Computed values

vanadium disilicide (VSi2) (Cmcm, orthorhombic), in the TiSi2 lattice by HSEsol => average DOS within approximately ±0.2 eV of the Fermi level 0.307 states/eV per atom
Ba3CaBe2N4 (Amm2) by LAK (remark: doubtful: the cell and its end members may not have kept one structure) => energy relative to the composition-weighted average of Ba2BeN2 and Ca2BeN2 in their I4/mmm forms 76.77 meV per atom
CdMgO6Sn2 (R3, rhombohedral) by r²SCAN => formation energy per atom -1.96 eV atom⁻¹
Pd5Ti3 (P4/mmm, tetragonal) by SevenNet-l3i5 (machine-learned potential) => volume 15.7 Å3/atom
PbSSe3Sn2Zn (Cm, monoclinic) by r2SCAN+rVV10+SOC => energy relative to the composition-weighted average of PbSn2ZnS4 and PbSn2ZnSe4 in their Cm forms 7.470 meV per atom
Mg2O2S2Zr (Cm, monoclinic) by LDA => volume 17.2 Å3/atom
AlCo4In5Ni2 (I4/mmm, tetragonal) by PBEsol => formation energy per atom -0.05 eV atom⁻¹
NiB4 (R-3m), -2% biaxial strain in the (0001) plane by SG4 => volume 7.0 Å3/atom
GaInS2Se (Cmc21, orthorhombic), under uniaxial strain of -1.5% in the [010] direction by SevenNet-0+D3(BJ) (machine-learned potential) => volume 23.0 Å3/atom
Br6VZr (P-31m, trigonal) by optPBE-vdW => formation energy per atom -1.52 eV atom⁻¹
Al2B3NP4 (R3m, rhombohedral) by r²SCAN => calculated band gap 0.00 eV
GaIn2SeTe2 (P-3m1, trigonal), (11-20) biaxial strain, ε∥ = +3%, ε⊥ = 0 by r²SCAN (remark: doubtful) => average DOS within approximately ±0.2 eV of the Fermi level 0.424 states/eV per atom
Ga2Ge2La (I4/mmm, tetragonal) by HISS => volume 21.1 Å3/atom
AlLa2Y (P4mm, tetragonal) by r²SCAN => theoretical density 5.249 g cm⁻³, mean nearest-neighbour (NN) spacing 3.291 angstrom, lattice parameter a 3.612 angstrom, unit cell dimension c 9.549 angstrom, mean bond length between the Al site and its 12 nearest neighbours 3.342 angstrom
1T-TaS2 (P-3m1), +1.2% biaxial strain in the (0001) plane by r2SCAN+D3(BJ) => average DOS within approximately ±0.2 eV of the Fermi level 0.553 states/eV per atom, mean Fermi velocity ⟨vF⟩ 5.009 10⁵ m/s, E(ε) − E(0) 3.726 meV per atom, average in-plane stress (σxx + σyy)/2 (tensile > 0) 2.402 GPa
Al3NP2 (P63mc), at 7.5 GPa by r²SCAN => volume 15.8 Å3/atom
AsK2Mg2P (P4mm, tetragonal) by vdW-DF3-opt2 (remark: doubtful: it includes the strain energy of another functional's geometry) => formation energy per atom -0.72 eV atom⁻¹
r-boron nitride, (0001) biaxial strain, ε = +2% by r2SCAN+rVV10 => lowest optical phonon frequency at Γ (imaginary shown as negative) 767.2 cm^-1
Ir2CuAl (P4mm) by PBEsol => volume 13.1 Å3/atom
ordered Mg0.5Zn0.5O (I41/amd, tetragonal) by rigid-ion Morse (force field) => volume 9.3 Å3/atom
AgAuSb4 (P2/m, monoclinic) by PBEsol => average DOS within approximately ±0.2 eV of the Fermi level 0.545 states/eV per atom
AgAlMg2Se4 (I-42m, tetragonal) by HSE06 => calculated direct gap Eg,dir 2.913 eV
GaNi2Pd (P4/mmm, tetragonal) by PBEsol+SOC => net magnetic moment μ 0.20 μB/atom
RuIn3 (P42/mnm), -2.4% biaxial strain in the (110) plane by r²SCAN (remark: without LO-TO splitting) => maximum zone-center phonon frequency (no LO-TO splitting) 272 cm^-1